{"formula": "monoclinic MoHfSb4", "sg": "No. 8", "xc": "DFT-r2SCAN", "electrons per atom (filled shells, Sb 5p)": 3.3, "band centre from the Fermi level (filled shells, Sb 5p) [eV]": -3.36}
{"formula": "orthorhombic Np2Rb2S5", "sg": "No. 64", "xc": "r2SCAN+rVV10", "electrons per atom (filled shells, Rb 4p)": 6.0, "band centre from the Fermi level (filled shells, Rb 4p) [eV]": -11.18, "electrons per atom (filled shells, Np 6d)": 2.3, "electrons per atom (filled shells, Np 5f)": 3.9, "band centre from the Fermi level (filled shells, Np 5f) [eV]": -1.46, "electrons per atom (filled shells, S 3p)": 4.6}
{"formula": "monoclinic Fe3Ge4", "sg": "No. 12", "xc": "DFT-r2SCAN", "electrons per atom (filled shells, Fe 3d)": 6.8, "band centre from the Fermi level (filled shells, Fe 3d) [eV]": -2.68, "electrons per atom (filled shells, Ge 4s)": 1.5, "band centre from the Fermi level (filled shells, Ge 4s) [eV]": -8.70, "electrons per atom (filled shells, Ge 4p)": 2.8, "band centre from the Fermi level (filled shells, Ge 4p) [eV]": -3.65}
{"formula": "orthorhombic Al9Mg2Sr3", "sg": "No. 71", "xc": "DFT-r2SCAN", "electrons per atom (filled shells, Al 3p)": 2.6, "band centre from the Fermi level (filled shells, Al 3p) [eV]": -2.66}
{"formula": "TlAg2CoF8", "sg": "P2/m", "xc": "r2SCAN+U", "electrons per atom (filled shells, Co 3d)": 6.7, "band centre from the valence band top (filled shells, Co 3d) [eV]": -5.60, "electrons per atom (filled shells, F 2p)": 5.6, "band centre from the valence band top (filled shells, F 2p) [eV]": -4.00}
{"formula": "monoclinic UScSr2O6", "sg": "No. 14", "xc": "r2SCAN+U", "electrons per atom (filled shells, Sc 3d)": 1.2, "band centre from the valence band top (filled shells, Sc 3d) [eV]": -3.48, "electrons per atom (filled shells, U 6d)": 1.7, "band centre from the valence band top (filled shells, U 6d) [eV]": -3.98, "electrons per atom (filled shells, U 5f)": 2.6, "band centre from the valence band top (filled shells, U 5f) [eV]": -1.64}
{"formula": "monoclinic RuCuTeO6", "sg": "No. 15", "xc": "r2SCAN+U", "electrons per atom (filled shells, Cu 3d)": 9.2, "band centre from the valence band top (filled shells, Cu 3d) [eV]": -4.38, "electrons per atom (filled shells, Ru 4d)": 5.8, "band centre from the valence band top (filled shells, Ru 4d) [eV]": -3.56, "electrons per atom (filled shells, Te 5s)": 0.8, "band centre from the valence band top (filled shells, Te 5s) [eV]": -10.61}
{"formula": "CaHgSi", "sg": "Cmcm", "xc": "DFT-r2SCAN", "electrons per atom (filled shells, Hg 5d)": 9.9, "band centre from the Fermi level (filled shells, Hg 5d) [eV]": -7.60, "electrons per atom (filled shells, Si 3p)": 3.6, "band centre from the Fermi level (filled shells, Si 3p) [eV]": -3.19}
{"formula": "orthorhombic HfCdCs2Te4", "sg": "No. 70", "xc": "r2SCAN+rVV10", "electrons per atom (filled shells, Cs 5p)": 6.0, "band centre from the valence band top (filled shells, Cs 5p) [eV]": -8.30, "electrons per atom (filled shells, Cd 4d)": 10, "band centre from the valence band top (filled shells, Cd 4d) [eV]": -8.26, "electrons per atom (filled shells, Hf 5d)": 2.9, "electrons per atom (filled shells, Te 5s)": 1.8}
{"formula": "trigonal RuMn2Te6", "sg": "No. 162", "xc": "r2SCAN+rVV10", "electrons per atom (filled shells, Mn 3d)": 5.5, "band centre from the Fermi level (filled shells, Mn 3d) [eV]": -3.39, "electrons per atom (filled shells, Ru 4d)": 7.5, "band centre from the Fermi level (filled shells, Ru 4d) [eV]": -2.09, "electrons per atom (filled shells, Te 5s)": 1.9, "band centre from the Fermi level (filled shells, Te 5s) [eV]": -11.38}
{"formula": "monoclinic C9H7BrCl3N3", "sg": "No. 4", "xc": "r2SCAN+rVV10", "electrons per atom (filled shells, Br 4p)": 5.0, "band centre from the valence band top (filled shells, Br 4p) [eV]": -2.91, "electrons per atom (filled shells, Cl 3p)": 5.0, "band centre from the valence band top (filled shells, Cl 3p) [eV]": -3.49}
{"formula": "triclinic C32H28MnO10", "sg": "No. 2", "xc": "r2SCAN+rVV10", "electrons per atom (filled shells, Mn 3d)": 5.2, "band centre from the valence band top (filled shells, Mn 3d) [eV]": -1.72, "electrons per atom (filled shells, H 1s)": 0.6, "band centre from the valence band top (filled shells, H 1s) [eV]": -7.07, "electrons per atom (filled shells, C 2p)": 2.6, "band centre from the valence band top (filled shells, C 2p) [eV]": -6.18}
{"formula": "tetragonal In2Ag2Pd2ZrHf", "sg": "No. 115", "xc": "DFT-r2SCAN", "electrons per atom (filled shells, Ag 4d)": 9.7, "band centre from the Fermi level (filled shells, Ag 4d) [eV]": -5.65, "electrons per atom (filled shells, In 5s)": 1.1, "band centre from the Fermi level (filled shells, In 5s) [eV]": -6.47, "electrons per atom (filled shells, In 5p)": 2.6, "band centre from the Fermi level (filled shells, In 5p) [eV]": -2.98}
{"formula": "Td-IrTaTe4", "xc": "r2SCAN+rVV10", "electrons per atom (filled shells, Ir 5d)": 7.9, "band centre from the Fermi level (filled shells, Ir 5d) [eV]": -3.65, "electrons per atom (filled shells, Ta 5d)": 4.0, "band centre from the Fermi level (filled shells, Ta 5d) [eV]": -3.10, "electrons per atom (filled shells, Te 5s)": 1.8, "band centre from the Fermi level (filled shells, Te 5s) [eV]": -11.83}
{"formula": "PbO2", "sg": "C2/m", "xc": "DFT-r2SCAN", "electrons per atom (filled shells, Pb 6s)": 1.0, "band centre from the valence band top (filled shells, Pb 6s) [eV]": -6.76, "electrons per atom (filled shells, Pb 6p)": 0.9, "band centre from the valence band top (filled shells, Pb 6p) [eV]": -3.02, "electrons per atom (filled shells, O 2p)": 4.9, "band centre from the valence band top (filled shells, O 2p) [eV]": -1.78}
{"formula": "orthorhombic AuAgF3", "sg": "No. 59", "xc": "DFT-r2SCAN", "electrons per atom (filled shells, Ag 4d)": 9.9, "band centre from the valence band top (filled shells, Ag 4d) [eV]": -2.03, "electrons per atom (filled shells, Au 5d)": 9.1, "band centre from the valence band top (filled shells, Au 5d) [eV]": -3.44, "electrons per atom (filled shells, F 2p)": 5.6, "band centre from the valence band top (filled shells, F 2p) [eV]": -4.67}
{"formula": "cubic Rh4SrSb12", "sg": "No. 204", "xc": "DFT-r2SCAN", "electrons per atom (filled shells, Rh 4d)": 8.4, "band centre from the Fermi level (filled shells, Rh 4d) [eV]": -3.46, "electrons per atom (filled shells, Sb 5s)": 1.7, "band centre from the Fermi level (filled shells, Sb 5s) [eV]": -10.02, "electrons per atom (filled shells, Sb 5p)": 3.3, "band centre from the Fermi level (filled shells, Sb 5p) [eV]": -3.80}
{"formula": "cubic Cr3Mo3C", "sg": "No. 227", "xc": "DFT-r2SCAN", "electrons per atom (filled shells, Mo 4d)": 5.1, "band centre from the Fermi level (filled shells, Mo 4d) [eV]": -2.89, "electrons per atom (filled shells, Cr 3d)": 5.1, "band centre from the Fermi level (filled shells, Cr 3d) [eV]": -2.18, "electrons per atom (filled shells, C 2p)": 3.2, "band centre from the Fermi level (filled shells, C 2p) [eV]": -4.99}
{"formula": "monoclinic Np2CeNa3N6", "sg": "No. 12", "xc": "DFT-r2SCAN", "electrons per atom (filled shells, Ce 5d)": 1.7, "band centre from the Fermi level (filled shells, Ce 5d) [eV]": -3.30, "electrons per atom (filled shells, Ce 4f)": 1.0, "band centre from the Fermi level (filled shells, Ce 4f) [eV]": -1.93, "electrons per atom (filled shells, Np 6d)": 1.8, "band centre from the Fermi level (filled shells, Np 6d) [eV]": -3.66}
{"formula": "cubic GaInMg", "sg": "No. 216", "xc": "DFT-r2SCAN", "electrons per atom (filled shells, In 5s)": 1.1, "band centre from the Fermi level (filled shells, In 5s) [eV]": -6.15, "electrons per atom (filled shells, In 5p)": 2.2, "band centre from the Fermi level (filled shells, In 5p) [eV]": -3.59, "electrons per atom (filled shells, Ga 4s)": 1.2, "band centre from the Fermi level (filled shells, Ga 4s) [eV]": -7.07}
{"formula": "AlCaLiF6 (LiCAF)", "xc": "DFT-r2SCAN", "electrons per atom (filled shells, Al 3p)": 0.5, "band centre from the valence band top (filled shells, Al 3p) [eV]": -2.69, "electrons per atom (filled shells, F 2p)": 5.7, "band centre from the valence band top (filled shells, F 2p) [eV]": -1.33}
{"formula": "hexagonal Ir3Co3Nb2", "sg": "No. 187", "xc": "DFT-r2SCAN", "electrons per atom (filled shells, Nb 4d)": 4.3, "band centre from the Fermi level (filled shells, Nb 4d) [eV]": -3.11, "electrons per atom (filled shells, Co 3d)": 7.7, "band centre from the Fermi level (filled shells, Co 3d) [eV]": -2.26, "electrons per atom (filled shells, Ir 5d)": 7.9, "band centre from the Fermi level (filled shells, Ir 5d) [eV]": -3.54}
{"formula": "tetragonal AlCrIr2", "sg": "No. 139", "xc": "DFT-r2SCAN", "electrons per atom (filled shells, Ir 5d)": 8.1, "band centre from the Fermi level (filled shells, Ir 5d) [eV]": -3.39, "electrons per atom (filled shells, Cr 3d)": 4.9, "band centre from the Fermi level (filled shells, Cr 3d) [eV]": -2.42, "electrons per atom (filled shells, Al 3p)": 2.3, "band centre from the Fermi level (filled shells, Al 3p) [eV]": -4.46}
{"formula": "monoclinic Al2MnCoBa2F14", "sg": "No. 15", "xc": "r2SCAN+U", "electrons per atom (filled shells, Al 3p)": 0.5, "band centre from the valence band top (filled shells, Al 3p) [eV]": -5.35, "electrons per atom (filled shells, F 2p)": 5.7, "band centre from the valence band top (filled shells, F 2p) [eV]": -3.96}
{"formula": "trigonal HgBiNaF6", "sg": "No. 143", "xc": "DFT-r2SCAN", "electrons per atom (filled shells, Bi 6s)": 1.9, "band centre from the valence band top (filled shells, Bi 6s) [eV]": -7.05, "electrons per atom (filled shells, Bi 6p)": 0.9, "band centre from the valence band top (filled shells, Bi 6p) [eV]": -3.90, "electrons per atom (filled shells, Hg 5d)": 9.9, "band centre from the valence band top (filled shells, Hg 5d) [eV]": -3.80}
{"formula": "hexagonal Pt3Er5", "sg": "No. 193", "xc": "DFT-r2SCAN", "electrons per atom (filled shells, Er 5d)": 2.1, "band centre from the Fermi level (filled shells, Er 5d) [eV]": -2.49, "electrons per atom (filled shells, Pt 5d)": 9.0, "band centre from the Fermi level (filled shells, Pt 5d) [eV]": -3.84}
{"formula": "monoclinic PaAc2Cs3Te6", "sg": "No. 12", "xc": "r2SCAN+rVV10", "electrons per atom (filled shells, Pa 5f)": 2.0, "band centre from the Fermi level (filled shells, Pa 5f) [eV]": -0.62, "electrons per atom (filled shells, Te 5s)": 1.7, "band centre from the Fermi level (filled shells, Te 5s) [eV]": -11.75, "electrons per atom (filled shells, Te 5p)": 4.7, "band centre from the Fermi level (filled shells, Te 5p) [eV]": -3.24}
{"formula": "tetragonal GaAu4Ag4", "sg": "No. 139", "xc": "DFT-r2SCAN", "electrons per atom (filled shells, Ga 4p)": 2.6, "band centre from the Fermi level (filled shells, Ga 4p) [eV]": -3.77}
{"formula": "hexagonal LaRb3Te2O9", "sg": "No. 194", "xc": "DFT-r2SCAN", "electrons per atom (filled shells, Te 5s)": 0.7, "band centre from the valence band top (filled shells, Te 5s) [eV]": -9.02, "electrons per atom (filled shells, Te 5p)": 1.3, "band centre from the valence band top (filled shells, Te 5p) [eV]": -4.83, "electrons per atom (filled shells, O 2p)": 5.0, "band centre from the valence band top (filled shells, O 2p) [eV]": -1.94}
{"formula": "V3MnFe2", "sg": "P4/mmm", "xc": "DFT-r2SCAN", "electrons per atom (filled shells, V 3d)": 3.9, "band centre from the Fermi level (filled shells, V 3d) [eV]": -2.26, "electrons per atom (filled shells, Mn 3d)": 5.8, "band centre from the Fermi level (filled shells, Mn 3d) [eV]": -2.74, "electrons per atom (filled shells, Fe 3d)": 6.7, "band centre from the Fermi level (filled shells, Fe 3d) [eV]": -3.28}
{"formula": "monoclinic Sr4Sb2O9", "sg": "No. 14", "xc": "DFT-r2SCAN", "electrons per atom (filled shells, Sb 5s)": 0.7, "band centre from the valence band top (filled shells, Sb 5s) [eV]": -7.42, "electrons per atom (filled shells, Sb 5p)": 1.1, "band centre from the valence band top (filled shells, Sb 5p) [eV]": -3.98, "electrons per atom (filled shells, O 2p)": 5.2, "band centre from the valence band top (filled shells, O 2p) [eV]": -1.68}
{"formula": "orthorhombic CoGdB4", "sg": "No. 55", "xc": "DFT-r2SCAN", "electrons per atom (filled shells, B 2p)": 2.5, "band centre from the Fermi level (filled shells, B 2p) [eV]": -4.43}